Computed values

| Formula | System | Functional | Remark | Result |
|---|---|---|---|---|
| SiHCl3* → SiCl3* + H* on Mo(110) | - | optB88-vdW//rev-vdW-DF2 | not checked against measurements | reaction energy relative to isolated adsorbed species, without coadsorbate interactions -2.04 eV |
| reaction Ru(C6H6)(tmm)* + O* → Ru(C6H6)* + CH2C(CH2)CH2O* on Ru(0001) | tmm: trimethylenemethane | r²SCAN+rVV10//rev-vdW-DF2 | this method puts whole depositions too far uphill | reaction energy relative to isolated adsorbed species, without coadsorbate interactions -1.64 eV |
| amorphous SiO2 slab with 4.1 Si-bound CH3 groups per nm² of surface | etch step (*O)2Si(CH3)2 + HF(g) + NH3(g) → (*O)2SiF(CH3) + CH4(g) + NH3(g) (HF replacing CH3, with NH3 as the proton's relay), 1.45 nm² slab cell, reaction at the Si with starting bonds of 1.64 and 1.65 Å to O and 1.84 and 1.85 Å to C, of which the 1.84 Å one is cleaved | HSE06-D3(BJ)//r²SCAN+rVV10 with a ωB97M-V cluster correction | not checked against measurements; may include the release of crowding strain; one patch of a glass that a learned potential made; one site of one small amorphous model | ΔE (separated reactants → separated products) -1.91 eV; adsorbed product complex energy with respect to the isolated reactants -2.33 eV |
| the reaction CHNH* → CH* + NH* on Ni/Si-terminated NiSi(111) | - | optB88-vdW//rev-vdW-DF2 | not checked against measurements | reaction energy relative to isolated adsorbed species, without coadsorbate interactions -0.42 eV |
| H-terminated Si(111) (one H per surface Si atom) | etch step (*Si)GeHCl2 → *SiH + GeCl2(g) (GeCl2 leaving), 1.15 nm² surface cell | RPBE//r²SCAN+rVV10 | not checked against measurements | reaction energy (to the adsorbed products, before desorption) 0.15 eV |